Crystal  Symmetry  experimental value  Theory  Static relative permittivity
orthorhombic-II zirconium(IV) oxide  -  ZrO2 (phase not stated): static permittivity 25  r2SCAN  27.9
NaZr<sub>2</sub>N<sub>3</sub>  P-3m1  -  r2SCAN  36.8
HoTiTaO<sub>6</sub>  Pna2<sub>1</sub>  HoTiTaO6 (phase not stated): static permittivity 23.1 (ceramic, at microwave frequency)  r2SCAN  40.6
Ge7Si  P-43m  -  r2SCAN+rVV10  15.6
barium diazide (Ba(N<sub>3</sub>)<sub>2</sub>)  I4/mmm  Ba(N3)2 (P21/m): static permittivity 7.7  HSE06  7.0
diyttrium trisulfate (Y<sub>2</sub>(SO<sub>4</sub>)<sub>3</sub>)  Pbcn  -  r2SCAN  6.2
delafossite CuGaO2  R-3m  -  HSE06  9.2
Hf7O10F8  P21/m  -  HSE06  16.4
Tl<sub>2</sub>CdSnSe<sub>4</sub>  I-42m  -  r2SCAN+rVV10  24.5
SrZn<sub>2</sub>As<sub>2</sub>  P-3m1  -  r2SCAN  18.2
Li2O2  Pnnm  -  r2SCAN  6.8
CsTaB<sub>2</sub>O<sub>6</sub>  Cm  -  r2SCAN  20.0
NaAuTe  Pnma  -  r2SCAN+rVV10  13.2
PbBrCl<sub>3</sub>  P2<sub>1</sub>/c  -  r2SCAN+rVV10  23.6
NaGeP  R3m  -  r2SCAN+rVV10  12.0
AgBiTi<sub>2</sub>O<sub>6</sub>  R3  -  HSE06  130.2
lanthanum oxyselenide (La<sub>2</sub>O<sub>2</sub>Se)  P-3m1  -  r2SCAN  16.1
K<sub>2</sub>SiP<sub>2</sub>  Ibam  -  r2SCAN+rVV10  8.8
Ho<sub>9</sub>Ti<sub>6</sub>TaO<sub>28</sub>  P1  -  r2SCAN  44.4
rubidium hexafluorozirconate (Rb<sub>2</sub>ZrF<sub>6</sub>)  P-3m1  -  r2SCAN  7.9
thorium oxide sulfide (ThOS)  P4/nmm  -  r2SCAN+rVV10  23.7
disodium peroxide (Na<sub>2</sub>O<sub>2</sub>)  P4<sub>2</sub>/mnm  -  r2SCAN+rVV10  4.0
TlHgBr<sub>3</sub>  Pnma  -  r2SCAN+rVV10  20.7
zirconium chloride (ZrCl<sub>4</sub>)  C2/m  -  r2SCAN+D4  7.4